{"compound": "MnZrF6·5H2O", "space_group": "No. 5", "method": "r2SCAN+U+rVV10", "magnetization M [μB per atom]": 0.00}
{"compound": "LaMnNiC2", "space_group": "No. 119", "method": "r²SCAN", "magnetization M [μB per atom]": 0.00}
{"compound": "Co2TiSe3", "space_group": "No. 11", "method": "r2SCAN+rVV10", "magnetization M [μB per atom]": 0.00}
{"compound": "Rb2U2Se5", "space_group": "No. 64", "method": "r2SCAN+rVV10", "magnetization M [μB per atom]": 0.44}
{"compound": "Li2WSi2O7", "space_group": "No. 2", "method": "r2SCAN+U", "magnetization M [μB per atom]": 0.00}
{"compound": "CsFeAlF6", "space_group": "No. 62", "method": "r2SCAN+U", "magnetization M [μB per atom]": 0.00}
{"compound": "Ba4TiIr3O12", "space_group": "No. 166", "method": "r²SCAN", "magnetization M [μB per atom]": 0.03}
{"compound": "SrNpO4", "space_group": "No. 12", "method": "r²SCAN", "magnetization M [μB per atom]": 0.17}
{"compound": "VPd6Sn", "space_group": "No. 123", "method": "r²SCAN", "magnetization M [μB per atom]": 0.00}
{"compound": "CsRb2UCl6", "space_group": "No. 14", "method": "r2SCAN+U", "magnetization M [μB per atom]": 0.30}
{"compound": "RbK3Np2Se6", "space_group": "C2/m", "method": "r2SCAN+rVV10", "magnetization M [μB per atom]": 0.00}
{"compound": "Hf4FeZn3", "space_group": "P4/mmm", "method": "r²SCAN", "magnetization M [μB per atom]": 0.00}